{"compound": "clean Ge(001)-(2×1) surface", "system": "reaction Si2H6(g) → Si2H5* + H* (dissociative adsorption; Si2H5 goes to the Sn atom and H to the Ge atom) at neighbouring atoms of two dimers in one row (bare Ge and bare Sn), in-plane supercell area 2.56 nm²", "method": "r2SCAN+rVV10", "new Si-Sn bond length in the product [Å]": 2.58, "new H-Ge bond length in the product [Å]": 1.55}